LaPdAgSn2 [#129] was studied in r²SCAN, where its ε2^inter(3 eV) equals 11 and its ε2^inter(5 eV) equals 7.6. Co2NiGa3 [#123] was studied in r²SCAN, where its d ln M/d ln V equals 2.12 and its K equals 177 GPa.